DFT results

With r2SCAN+rVV10, we obtain for P63mc GaN (10-10) with a Fm-3m LiCl (100) overlayer a work of separation of 0.756 J/m², a minimum distance across the interface d_min of 1.93 angstrom and an interfacial dipole of -0.915 eV. Calculations on In3ClF2 (P21/m) with r2SCAN+rVV10 yield a D_calc of 5.26 g cm⁻³, an energy above the convex hull of competing phases of 33 meV/atom and an E_coh of 3.40 eV atom⁻¹. With r2SCAN+rVV10, we obtain for F-43m InP (110) with a F-43m CdS (110) overlayer a work of separation of 1.39 J/m², a minimum distance across the interface d_min of 2.52 angstrom and an interfacial dipole of 0.196 eV. Calculations on monolayer ZrS2 stacked on monolayer MoSe2 with r2SCAN+rVV10 with HSE06 band edges (remark: this method failed a lab check: barrier for holes) yield a valence band offset E_v(MoSe2) − E_v(ZrS2) of 1.32 eV.